| Crystal | System | Functional | Result |
|---|---|---|---|
| gaseous [TiH4]2 | - | PBE0-D3(BJ) | shortest center-to-ligand Ti-H distance 1.691 Å; longest titanium-hydrogen distance from centre to ligand 1.883 Å; intrinsic atomic orbital charge on the central Ti 1.06 e; net Bader charge on the Ti center 1.85 e; M–M distance, where M is the central atom 2.745 Å |
| gaseous TiH2F⁺ | triplet, rearranged, cation of: fluorodihydridotitanium | ωB97X-D3(BJ) | smallest Ti–H separation 2.108 Å; Ti–F interatomic distance 1.750 Å |